Simulation summary

We ran r2SCAN+rVV10//rev-vdW-DF2 on the reaction H2O* + Cl* → HCl* + OH* on Ru(0001) precovered with 5.9 Cl per nm² (1.02 nm² cell) (remark: the same calculation in rev-vdW-DF2 missed its lab check on clean surfaces' barriers) and found that its activation barrier from the separately adsorbed reactants is 1.53 eV and its reverse activation barrier from the separately adsorbed products is 0.23 eV.
We ran rev-vdW-DF2 on the reaction Ir(C2H4)2(acac)* + O* → Ir(C2H4)2* + CH3C(O)2CHC(CH3)O* on Ir(211) precovered with 7.7 O per nm² (1.82 nm² cell, acac: acetylacetonate) (remark: this method missed its lab check on clean surfaces' barriers; the barrier may be too high, as the path starts above the reactants' lowest state; the path may rise further; only an estimate, as no saddle converged) and found that its activation barrier from the separately adsorbed reactants is 2.58 eV.
When the reaction NiCp2* + H* → Ni(Cp)* + CpH* on Al-terminated Ni2Al3(10-11) is calculated with rev-vdW-DF2 (remark: this method missed its lab check; the path may rise further; only an estimate, as no saddle converged), the activation barrier from the separately adsorbed reactants is 1.90 eV.
When the reaction SiCl* + H* → HCl* + Si* on Ni/Si-terminated NiSi(010) (axes b < a < c) is calculated with rev-vdW-DF2 (remark: this method missed its lab check; only an estimate, as no saddle converged; the top lies below the separated reactants or products), the activation barrier from the separately adsorbed reactants is 1.46 eV.
When the RuCl4* + H* → RuCl3* + HCl* step on the (110) surface of RuAl with mixed Al/Ru termination is calculated with r2SCAN+rVV10//rev-vdW-DF2 (remark: the same calculation in rev-vdW-DF2 missed its lab check; the energy of spin polarization is rev-vdW-DF2's; only an estimate, as no saddle converged; the slab's lower magnetic state isn't used), the activation barrier from the separately adsorbed reactants is 2.60 eV.
We ran r2SCAN+rVV10//rev-vdW-DF2 on the reaction MoHCp(CO)3* + H* → MoH(CO)3* + CpH* on Mo(110) precovered with 11.4 H per nm² (surface cell area 1.75 nm²) (remark: the same calculation in rev-vdW-DF2 missed its lab check on clean surfaces' barriers; it may split as it lands; the barrier may be far too high, as the path may not begin at the reactant's lowest pose; the path's real top is probably higher; only an estimate, as no saddle converged) and found that its activation barrier from the separately adsorbed reactants is 4.56 eV.
We ran RPBE//rev-vdW-DF2 on the reaction CuI* + Al* → AlI* + Cu* on Al/Cu-terminated θ-CuAl2(101) and found that its activation barrier from the separately adsorbed reactants is 0.26 eV.
We ran r2SCAN+rVV10//rev-vdW-DF2 on the reaction Rh(EtCp)(cod)* + H* → Rh(cod)* + EtCpH* on Rh(111) precovered with 10.2 H per nm² (1.57 nm² cell, EtCpH: 1-ethylcyclopentadiene, cod: 1,5-cyclooctadiene) (remark: the same calculation in rev-vdW-DF2 missed its lab check on clean surfaces' barriers; the barrier may be too high, as the path starts above the reactants' lowest state; the path may rise further; a lower path may have been missed; only an estimate, as no saddle converged; the slab's lower magnetic state isn't used) and found that its activation barrier from the separately adsorbed reactants is 1.12 eV.
When the surface step Ni(CH2CHCH2)2* + H* → Ni(CH2CHCH2)* + CH3CHCH2* on the Si-terminated NiSi2(111) surface carrying 7.8 preadsorbed H per nm² (surface cell area 1.15 nm²) is calculated with rev-vdW-DF2 (remark: this method missed its lab check on clean surfaces' barriers; the layer rearranges into a higher form than its reference, and a lower one may exist; the barrier may be too low, as DFT didn't follow the whole path; DFT didn't follow the whole path), the activation barrier from the separately adsorbed reactants is 0.38 eV.
We ran r2SCAN+rVV10//rev-vdW-DF2 on the surface reaction CH2C(O)CHCHCHC(ads) + O(ads) → CH2C(O)CCHCHC(ads) + OH(ads) on Pt(111) (remark: the same calculation in rev-vdW-DF2 missed its lab check) and found that its activation barrier from the separately adsorbed reactants is 1.46 eV.
When the reaction ZrCl4* + AlH2* → AlH2Cl* + ZrCl3* on Al-terminated D023-ZrAl3(110) is calculated with RPBE//rev-vdW-DF2, the activation barrier from the separately adsorbed reactants is 0.48 eV.
We ran optB88-vdW//rev-vdW-DF2 on the reaction AlI2* + CuI* → AlI3* + Cu* on Al/Cu-terminated η2-CuAl(001) (axes b < c < a) (remark: the same calculation in rev-vdW-DF2 missed its lab check; a lower path, on which other bonds change too, may exist) and found that its activation barrier from the separately adsorbed reactants is 0.79 eV.